Computed values

rhombohedral SnLa3O6(10-11) surface in #148, outermost layer O, subsurface La, from the bulk band edges
functional: HSE06
CBM depth below vacuum: 0.5 eV

monoclinic Na2PdN4O12(001) surface in #14, outermost layer a half layer of O, subsurface O, N, O, a half layer of O and Na, from the bulk band edges
functional: HSE06
CBM depth below vacuum: 4.6 eV

monoclinic CdSbS2Br(001) surface in #12, outermost layer Br, subsurface Cd, from the bulk band edges
functional: r²SCAN
CBM depth below vacuum: 5.1 eV

monoclinic URbO3Cl(101) surface in #11, outermost layer Cl (out of UCl), subsurface O, U (out of UCl) and O, from the bulk band edges
functional: HSE06
CBM depth below vacuum: 4.6 eV

monoclinic Al4InAgSe8(001) surface in #5, outermost layer AlSe, subsurface Se, from the bulk band edges
functional: HSE06
CBM depth below vacuum: 4.2 eV

KSn(C2O4)F in P21/c, (100) surface, ending in Sn over O, from the bulk band edges
functional: r2SCAN+rVV10
CBM depth below vacuum: 3.0 eV

tetragonal La10S19(100) surface in #86, outermost layer S, subsurface La2S2, from the bulk band edges
functional: r²SCAN
CBM depth below vacuum: 3.5 eV

CuAlTeSe in Cc, (110) surface, ending in Cu over Te and Cu, from the bulk band edges
functional: r²SCAN
CBM depth below vacuum: 3.4 eV

monoclinic MoCaO3(010) surface in #14, outermost layer 2 O, subsurface O, from the bulk band edges
functional: r2SCAN+U
CBM depth below vacuum: 2.9 eV

monoclinic AuYCaTe3(10-1) surface in #11, outermost layer Ca, subsurface Te, from the bulk band edges
functional: HSE06
CBM depth below vacuum: 3.3 eV

orthorhombic AlHg2CuTe4(100) surface in #31, outermost layer CuAlTe2, subsurface Hg2Te2, from the bulk band edges
functional: HSE06
CBM depth below vacuum: 4.2 eV

rhombohedral Nb3HfO6(10-11) surface in #148, outermost layer O, subsurface O and HfNb, from the bulk band edges
functional: HSE06
CBM depth below vacuum: 2.7 eV

monoclinic Ir2Y5O12(001) surface in #12, outermost layer Y, subsurface 2 O, from the bulk band edges
functional: r²SCAN
CBM depth below vacuum: 1.7 eV

monoclinic rubidium diuranate(100) surface in #14, outermost layer Rb, subsurface O, from the bulk band edges
functional: r²SCAN
CBM depth below vacuum: 1.1 eV

BaMoO4 in I41/amd, (101) surface, ending in O over Mo, O and 2 O, from the bulk band edges
functional: r²SCAN
CBM depth below vacuum: 4.6 eV

tetragonal Ba3GeO5(100) surface in #130, outermost layer Ba, subsurface O, from the bulk band edges
functional: r²SCAN
CBM depth below vacuum: -1.6 eV

Ba3Al2P4 in Pnma, (011) surface, ending in Ba over AlP, from the bulk band edges
functional: r2SCAN+rVV10
CBM depth below vacuum: 2.2 eV

rhombohedral BaAl2O7B2(01-12) surface in #155, outermost layer B, subsurface O, from the bulk band edges
functional: HSE06
CBM depth below vacuum: 0.2 eV

hexagonal magnesium carbodiimide(10-10) surface in #194, outermost layer CN2, subsurface 2 Mg, from the bulk band edges
functional: r²SCAN
CBM depth below vacuum: 2.3 eV

hexagonal NaCs2C6N9(21-30) surface in #176, outermost layer 0.5 N (out of NaN), subsurface C, 2 N (out of CN2), C, a half layer of N, Cs, C (out of CN2), N, NaN0.5 (out of NaN) and N, from the bulk band edges
functional: r²SCAN
CBM depth below vacuum: 1.7 eV

cubic RhSbS(210) surface in #198, outermost layer 2 Sb, subsurface 2 Rh, from the bulk band edges
functional: HSE06
CBM depth below vacuum: 4.0 eV

hexagonal Nb2Ba4O9(0001) surface in #176, outermost layer a half layer of Ba, subsurface 3 O, from the bulk band edges
functional: r²SCAN
CBM depth below vacuum: -0.7 eV

Sb2S3 in P-1, (001) surface, ending in S over S and Sb, from the bulk band edges
functional: HSE06
CBM depth below vacuum: 3.5 eV

tetragonal AgSrSF(001) surface in #129, outermost layer a half layer of Ag, subsurface S, from the bulk band edges
functional: HSE06
CBM depth below vacuum: 3.3 eV